| crystal | functional | remark | dissociation energy at 0 K [eV] |
|---|---|---|---|
| the gas-phase dissociation Mo(CO)5(PMe3)⁺ → Mo(CO)5 + PMe3⁺ | ωB97M-V//ωB97X-D3(BJ) | not checked against measurements; far from the other functionals | 2.60 |